Computed values

At the DFT-PBEsol level, a Be dopant on a C site (BeC) in 4H-SiC (4H, C k site, +4 charge state, off-center Be, resembling a vacancy–interstitial pair) (remark: from a small supercell, whose images affect the defect strongly) shows a distance r(Be–C) to the 3 nearest C atoms adjacent to Be or to its site before relaxation of 1.82 angstrom, a Be–C bond-stretching force constant k (3 closest C among the neighbours of Be and of its original site) of 5.0 eV/Å², a distance r(Be–Si) to the 3 nearest Si atoms adjacent to Be or to its site before relaxation of 2.31 angstrom, a Be–Si bond-stretching force constant k (3 closest Si among the neighbours of Be and of its original site) of 4.8 eV/Å², an interatomic distance between Be and the 4th through 5th closest of the silicon atoms adjacent to it or to its unrelaxed position of 2.33 angstrom and a Be–Si stretching force constant for the 4th to 5th nearest Si among the neighbors of Be and of its initial site of 3.7 eV/Å².